crystal, space group, case, functional, result
Au2VNb, "P4/mmm, no. 123", (110) plane strained biaxially by +0.75%, r2SCAN, atomic volume 16 Å3/atom
Cr3N2, R-3m, -2.4% uniaxial strain along [1-100], SCAN+rVV10, electronic density of states near the Fermi level (within about 0.2 eV) 0.691 states/eV per atom; total energy per atom referenced to zero strain 7.612 meV/atom; σ_uniaxial (tensile > 0) -11.99 GPa